First-principles data

HSE06 predicts that the Ti-Rh-Co-Ni compound Ti₂Rh₂Co₃Ni [Fmmm, no. 69] has a mean atomic volume of 12.0 Å^3/atom.

r2SCAN gives In₃GaP₄ (indium gallium phosphide) [P3m1, no. 156] a mean atomic volume of 24.4 Å^3/atom.